Simulation summary

Crystal  Symmetry  Method  Remark  Frequency-doubling coefficient d33 [pm/V]  Frequency-doubling coefficient d31 [pm/V]
hexagonal SrAl₁₂O₁₉ (strontium dodecaaluminate)  P6₃mc, no. 186  DFT-r2SCAN  signs depend on the cell's orientation  -0.14  0.07